{"formula": "Cu2GeS3", "sg": "Imm2", "case": "(010) surface, 11.0 Å film", "xc": "SG4", "average DOS within approximately ±0.2 eV of the Fermi level [states/eV per atom]": 0.076}
{"formula": "monoclinic Cd2Mn3O8", "sg": "C2/m, monoclinic", "xc": "r2SCAN", "remark": "not the ground state", "magnetization M [μB per atom]": 0.69}
{"formula": "hexagonal Y3PdAl5", "sg": "P-62m, hexagonal", "case": "(10-10) surface, t_film = 18.1 Å", "xc": "SOGGA", "WF [eV]": 3.35}
{"formula": "Sc5GeTe5", "sg": "P-1", "case": "Se substituting for Te (site 3 of 3), 1 in 15", "xc": "LDA", "remark": "doubtful: it includes the strain energy of another functional's geometry", "energy of substitution [eV]": -0.74}
{"formula": "Cs2OsO2F4", "sg": "C2/m", "case": "(010) surface, 6.3 Å film", "xc": "r2SCAN", "surface energy σ [J m⁻²]": 0.32}
{"formula": "PbSnSTe", "sg": "P21/m", "xc": "PBEsol", "remark": "doubtful", "effective mass of electrons [m0]": 0.16}
{"formula": "TiMo2Ge6", "sg": "C222", "case": "neutral Ti-on-Ge antisite (next to 5 Ge, 2 Mo and 3 Ti), 36-atom cell, from the pure elements", "xc": "LDA", "remark": "doubtful: it includes the strain energy of another functional's geometry", "formation energy E_f [eV]": -0.20}
{"formula": "hexagonal TiNbCAs", "sg": "P-6m2, hexagonal", "xc": "PET-MAD-S 1.6 (machine-learned potential)", "VRH shear modulus G [GPa]": 118.1, "E_Hill [GPa]": 290.6, "C11 [GPa]": 305.4, "C12 [GPa]": 100.2, "C13 [GPa]": 122.8, "C33 [GPa]": 317.5}